Calculated properties

We ran r²SCAN+rVV10 on PdIn2GeTe5 (P1, #1) and found that its net moment is 0.00 μB/atom.

When ZrTi2Ni3As (Pmmn) is calculated with DFT-r2SCAN, the energy of formation is -0.68 eV/atom.

We ran DFT-r2SCAN on pyrochlore calcium pyroantimonate and found that its net moment is 0.00 μB/atom.

When TiPtCu2 (I4/mmm, #139) is calculated with DFT-r2SCAN, the computed band gap is 0.00 eV.

We ran DFT-r2SCAN on Be4SiP4 (P63mc, #186) and found that its net moment is 0.00 μB/atom.

We ran diffusion Monte Carlo on cohesion (with LDA's fixed nodes) on Si2OI6 (R-3, #148) and found that its cohesive energy by diffusion Monte Carlo is 3.06 eV per atom.

When InTe2 (P21/c) is calculated with r²SCAN+rVV10, the energy of formation is -0.33 eV/atom.

We ran the RPA on the bulk modulus (on r²SCAN's orbitals) on Hf5C4O (C2/m, #12) and found that its bulk modulus by the RPA is 246 GPa.

When potassium diiodoargentate(I) (P-421m, #113) is calculated with r²SCAN+rVV10, the shear modulus is 2.9 GPa and the Young's modulus is 8.2 GPa.

When YPd3Bi3 (Cmc21) is calculated with r²SCAN+rVV10, the volume is 23.1 Å³/atom.

When GeTcO4 (P21/c, #14) is calculated with DFT-HSE06, the computed band gap is 2.81 eV.

When ZnGaAlAs2Se (P3m1, #156) is calculated with DFT-HSE06, the energy of formation is -0.64 eV/atom.

When Cu5P2 (Ibam, #72) (no spin) is calculated with r²SCAN+rVV10, the volume is 12.2 Å³/atom.

When Ba5GeN2 (P21/m) is calculated with r²SCAN+rVV10, the energy of formation is -0.63 eV/atom.

We ran DFT-r2SCAN on Sr6GeRu3SbO18 (P1, #1) and found that its computed least direct gap is 0.81 eV.

When NiPtS2 (Pmna) is calculated with r²SCAN+rVV10, the density is 7.81 g/cm³, the energy above competing phases is 31 meV/atom and the cohesive energy is 4.78 eV/atom.